We ran DFT-LDA on a (100) surface slab of Co5Cr (≈7-Å-thick layer, film plane {110} in the underlying cubic frame, outermost Co exchanged for Mn) (remark: doubtful) and found that its D(E) averaged from about 0.2 eV below to about 0.2 eV above E_F is 1.490 states/eV per atom, its spin polarisation near the Fermi level is -17.07 % and its largest on-site spin moment is 3.127 Bohr magnetons.
When the (100) surface of CoSi in P21/c (7.6 Å film) is calculated with HSE, the D(E) averaged from about 0.2 eV below to about 0.2 eV above E_F is 0.212 states/eV per atom.
When Nb4Ti in C2/m, No. 12 is calculated with SG4, the D(E) averaged from about 0.2 eV below to about 0.2 eV above E_F is 1.498 states/eV per atom.
We ran HSE on the (1 1 0) surface of FeMn2Ge in F-43m, No. 216 (4.0 Å thick film) and found that its D(E) averaged from about 0.2 eV below to about 0.2 eV above E_F is 0.366 states/eV per atom, its spin polarisation near the Fermi level is -29.15 % and its largest on-site spin moment is 4.264 Bohr magnetons.
We ran PBEsol+SOC on the (1 1 0) surface of CoMgAs in Pnma, No. 62 (5.0 Å thick film) and found that its D(E) averaged from about 0.2 eV below to about 0.2 eV above E_F is 0.722 states/eV per atom, its largest on-site spin moment is 1.362 Bohr magnetons and its largest single-atom μ_orb (magnitude) is 0.083 Bohr magnetons.
When the (0 1 0) surface of CoUGe in Pnma, No. 62 (6.5 Å thick film) is calculated with rVV10, the D(E) averaged from about 0.2 eV below to about 0.2 eV above E_F is 1.381 states/eV per atom, the spin polarisation near the Fermi level is 55.22 % and the largest on-site spin moment is 1.101 Bohr magnetons.
We ran r²SCAN on the (101) surface of FeSi2 in P4/mmm (11.9 Å film) and found that its D(E) averaged from about 0.2 eV below to about 0.2 eV above E_F is 0.260 states/eV per atom.
When the (010) surface of Y6ZnSe5 in C2/m (12.1 Å film) is calculated with DFT-LDA, the D(E) averaged from about 0.2 eV below to about 0.2 eV above E_F is 0.485 states/eV per atom.
We ran BLYP on RhCaGeSi2 in I4mm, No. 107 and found that its D(E) averaged from about 0.2 eV below to about 0.2 eV above E_F is 0.400 states/eV per atom.
We ran GGA-PBEsol on Ir2ZnAl in Fm-3m and found that its D(E) averaged from about 0.2 eV below to about 0.2 eV above E_F is 0.263 states/eV per atom and its ⟨v_F⟩ is 9.248 10⁵ m/s.
When the (1 0 0) surface of GaAg2Sr2 in C2/c, No. 15 (5.0 Å thick film) is calculated with HSE, the D(E) averaged from about 0.2 eV below to about 0.2 eV above E_F is 0.619 states/eV per atom.
We ran HSE on the (1 0 0) surface of AgPt2 in P21/m, No. 11 (8.1 Å thick film) and found that its D(E) averaged from about 0.2 eV below to about 0.2 eV above E_F is 0.777 states/eV per atom.